First-principles data

Y7As3Se6(100) (space group C2/m) by r2SCAN+rVV10 -> surface formation energy 0.6 J/m^2
Na2MgSi(0001) (space group P6_3/mmc) by r²SCAN -> surface formation energy 0.3 J/m^2
Y3W2SbO12(001) (space group P2) by r²SCAN -> surface formation energy 0.9 J/m^2
Ag2TiAl(001) (space group P2/m) by r²SCAN -> surface formation energy 0.9 J/m^2